trigonal TiHfSi2O8 in P3, #143, V_O[0] defect (site 3 of 4), 36-atom simulation cell, with respect to the elemental phases; GGA-PBEsol; ΔE_f: 5.8 eV
orthorhombic ordered Sr0.25Ca0.75Ag in Pmm2, #25, Sr_Ca[0] defect (site 3 of 3), 32-atom simulation cell, with respect to the elemental phases; HSE (remark: doubtful: it includes the strain energy of another functional's geometry); ΔE_f: 0.1 eV